Simulation summary

According to ωB97M-V/SMD//B3LYP-D4, the breaking of the Ge-Te bond in a cluster model of GeTe, GeH₂(OH)-TeGeH₃, on reaction with HF in the aqueous phase (3 further explicit waters, etchant at 1 mol/L, associative path) (remark: this method missed its lab check) has an overall free-energy barrier ΔG‡ (25 °C, largest climb from the reactants or any earlier minimum) of 63.6 kJ mol⁻¹, a decadic logarithm of the Eyring–Polanyi rate per bond in s⁻¹ at 25 °C with etchant at 1 mol dm⁻³ of 1.7 and a log_10 of the second-order transition-state theory rate constant per bond in M⁻¹ s⁻¹ (25 °C, dilute limit) of 1.7.
At the PBE0-D3(BJ)/SMD//B3LYP-D4 level, the oxidation by aqueous H₂O₂ of the Si–Si bond in silicon modeled as a SiH(SiH₃)(OH)–SiH₃ cluster (3 further explicit waters, etchant at 1 mol/L, an alternative to the lowest path found, multistep oxidation) (remark: this method missed its lab check) shows an overall free-energy barrier ΔG‡ (25 °C, largest climb from the reactants or any earlier minimum) of 96.1 kJ mol⁻¹.
At the LC-ωPBE-D3(BJ)/SMD//B3LYP-D4 level, aqueous acid attack by H₃O⁺ on cluster-modeled low-k organosilicate (SiF₃-CH₃) with hydrolytic Si-C bond rupture (no further explicit waters, etchant at 1 mol/L, direct path with no adduct) (remark: this method missed its lab check; with so few waters the separated reactants lie too high, so the etchant seems too reactive) shows an overall free-energy barrier ΔG‡ (25 °C, largest climb from the reactants or any earlier minimum) of 187.5 kJ mol⁻¹ and a decadic logarithm of the Eyring–Polanyi rate per bond in s⁻¹ at 25 °C with etchant at 1 mol dm⁻³ of -20.0.
According to r2SCAN-D4/SMD//B3LYP-D4, the aqueous cleavage of the Si-O bond of Si(OH)2-O in the ring Si(OH)2O(Si(OH)2O)2 (a cluster model of strained SiO2) by water (3 further explicit waters, in pure water, associative path) (remark: this method missed its lab check) has an overall free-energy barrier ΔG‡ (25 °C, largest climb from the reactants or any earlier minimum) of 78.7 kJ mol⁻¹ and a log10 of the per-bond transition state theory rate in s⁻¹ at 25 °C in pure H2O of -1.0.